First-principles data

crystal	space group	functional	result
CuAuGa2Te4	I-42m, no. 121	r2SCAN+rVV10	interband ε2 (3 eV) 9.6; interband ε2 (5 eV) 10
YScPt6	P4/mmm	r²SCAN	interband ε2 (3 eV) 22; interband ε2 (5 eV) 11
Hf2NbVGe2	Immm, no. 71	r²SCAN	interband ε2 (3 eV) 15; interband ε2 (5 eV) 9.4
YPd2Ga5	Immm, no. 71	r²SCAN	interband ε2 (0.5 eV) 47; interband ε2 (0.75 eV) 43; interband ε2 (1 eV) 31; interband ε2 (1.25 eV) 30; interband ε2 (1.5 eV) 29; interband ε2 (2 eV) 28
Sr2RhCu3	Fmmm	r²SCAN	interband ε2 (3 eV) 11; interband ε2 (5 eV) 3.4
HfPd9Ga2	P4/mmm	r²SCAN	interband ε2 (0.5 eV) 48; interband ε2 (0.75 eV) 46; interband ε2 (1 eV) 35; interband ε2 (1.25 eV) 26; interband ε2 (1.5 eV) 25; interband ε2 (2 eV) 32
SrAg4Al6	P-6m2, no. 187	r²SCAN	interband ε2 (0.5 eV) 124; interband ε2 (0.75 eV) 66; interband ε2 (1 eV) 54; interband ε2 (1.25 eV) 37; interband ε2 (1.5 eV) 34; interband ε2 (2 eV) 22
BaYPd10	Pmmm, no. 47	r²SCAN	interband ε2 (3 eV) 11; interband ε2 (5 eV) 5.7
Mg2Pt2Zn	Immm	r²SCAN	interband ε2 (3 eV) 10; interband ε2 (5 eV) 6.1
MgIn5Sn4	P4/mmm, no. 123	r²SCAN	interband ε2 (0.5 eV) 166; interband ε2 (0.75 eV) 100; interband ε2 (1 eV) 67; interband ε2 (1.25 eV) 46; interband ε2 (1.5 eV) 30; interband ε2 (2 eV) 17
Sc3Cu2Ga4	C2/m, no. 12	r²SCAN	interband ε2 (0.5 eV) 43; interband ε2 (0.75 eV) 30; interband ε2 (1 eV) 40; interband ε2 (1.25 eV) 30; interband ε2 (1.5 eV) 23; interband ε2 (2 eV) 15
TiPt5Al	P4/mmm, no. 123	r²SCAN	interband ε2 (0.5 eV) 8.3; interband ε2 (0.75 eV) 9.6; interband ε2 (1 eV) 17; interband ε2 (1.25 eV) 28; interband ε2 (1.5 eV) 33; interband ε2 (2 eV) 47
hafnium disilicide (HfSi2)	Fddd, no. 70	r²SCAN	interband ε2 (3 eV) 19; interband ε2 (5 eV) 15
Ti2RuIr	P4/mmm, no. 123	r²SCAN	interband ε2 (0.5 eV) 42; interband ε2 (0.75 eV) 27; interband ε2 (1 eV) 22; interband ε2 (1.25 eV) 19; interband ε2 (1.5 eV) 18; interband ε2 (2 eV) 27
Sc2IrGa8	P4/mmm, no. 123	r²SCAN	interband ε2 (3 eV) 17; interband ε2 (5 eV) 8.9
La2RhPd	P21/m, no. 11	r²SCAN	interband ε2 (0.5 eV) 20; interband ε2 (0.75 eV) 16; interband ε2 (1 eV) 21; interband ε2 (1.25 eV) 22; interband ε2 (1.5 eV) 20; interband ε2 (2 eV) 23